formula	space group	case	method	remark	result	experiment
LiBaF₃	Pm3̄m, #221	under +4.5% shear between [110] and [001]	GW (G0W0@PBE)	-	computed band gap 9.75 eV	unstrained LiBaF3 (Pm-3m): band gap = 9.8 eV
PtNi₂GeSi₂	Pmm2, #25	P = 16 GPa	GGA-PBEsol	-	density of states within about 0.4 eV of the Fermi level 0.249 states/eV per atom	-
Ba₃VMn₂O₉	R3̄m, #166	-	PBE+U	-	volume 13.8 Å³ per atom	-
SnGeSi4	P3m1	-	GGA-PBE	-	shear modulus (Hill average) 48.98 GPa; Young's modulus (Hill average) 119.1 GPa; elastic constant C11 140.3 GPa; elastic constant C12 36.68 GPa; elastic constant C13 30.44 GPa	-
ordered Hf₀.₅Zr₀.₅O₂	P4̄m2, #115	ε_[001] = +0.8%, uniaxial	SevenNet-0 (machine-learned potential)	-	volume 11.6 Å³ per atom	-
ScTaO₄	Cmmm, #65	-	GGA-PBEsol	-	formation energy -3.24 eV per atom	-
ZnTe	P63mc	-	PBE+SOC	-	computed band gap 0.78 eV	ZnTe (cubic, F-43m): band gap = 2.28 eV (300 K, direct)
Sc₂GaN₃	P3̄m1, #164	-	GW (G0W0@PBE)	-	computed band gap 1.80 eV	-
Pd₄Se	P4̄2₁c, #114	-1% isotropic strain within the (001) plane	LAK	-	density of states within about 0.2 eV of the Fermi level 0.453 states/eV per atom	-
Pb₂TiVS₆	Pmm2, #25	+1.6% isotropic strain within the (001) plane	r²SCAN	-	net magnetic moment 0.10 μB per atom	-
WVN₂	P3̄m1, #164	-	SevenNet-0 (machine-learned potential)	-	elastic constant C44 119.0 GPa; Poisson's ratio (Hill average) 0.337; longitudinal speed of sound in a polycrystal 6.957 km/s; transverse speed of sound in a polycrystal 3.447 km/s; elastic Debye temperature 543.8 K	-
Eu₃Cu₄Ga₇	C2/m, #12	-	PBE+U	-	largest spin moment on one atom 6.730 μB	-
Li2TiSiO5	P4/nmm	+0.75% biaxial strain in the (001) plane	PET-OMat-S (machine-learned potential)	-	energy relative to the unstrained cell 0.721 meV/atom; mean in-plane stress, positive in tension 1.500 GPa	-
LiNO₃	R3m, #160	-	PBE+D3	-	volume 10.8 Å³ per atom	-
SrPbAsI	Pmm2, #25	-	HSE	-	computed band gap 0.70 eV	-
TaTi₃Si₄	Pmmm, #47	-	PET-OMat-S (machine-learned potential)	-	shear modulus (Hill average) 52.60 GPa; Young's modulus (Hill average) 140.3 GPa	-
VN	P63/mmc	-1% biaxial strain in the (0001) plane	GGA-PBEsol	-	lowest optical phonon at the zone centre (negative if imaginary) 298.6 cm⁻¹	-
ferroelectric orthorhombic HfO₂	-	+3% isotropic strain within the (001) plane	DFT-LDA	doubtful	hole mass (harmonic mean over directions) 1.963 m_e	-
spinel MgV₂O₄	Fd3̄m, #227	-	DFT-LDA	not the ground state	net magnetic moment 0.52 μB per atom	-
IrMn	P4/mmm, #123	-1.2% isotropic strain within the (001) plane	SCAN	-	density of states within about 0.4 eV of the Fermi level 0.965 states/eV per atom; largest spin moment on one atom 2.920 μB; energy relative to the unstrained cell 4.341 meV/atom; mean in-plane stress, positive in tension -4.487 GPa	-
CSi7	R3	-	Tersoff (force field)	-	volume 15.6 Å³ per atom	-
spinel CdAl₂O₄	-	ε_[001] = -0.8%, uniaxial	HSE06@PBE	-	computed band gap 4.41 eV	-
VMoCl₆	P3̄1m, #162	-	PET-OMat-S (machine-learned potential)	doubtful: it includes the strain energy of another functional's geometry	formation energy -1.26 eV per atom	-
La₄CuAlO₈	C2/m, #12	+1.2% isotropic strain within the (010) plane	GGA-PBEsol	-	lattice constant a 12.64 Å; lattice constant b 5.289 Å; lattice constant c 5.669 Å; density 6.784 g/cm³; mean distance to the nearest neighbour 2.098 Å; shortest distance from Al to its first shell of neighbours 1.833 Å	-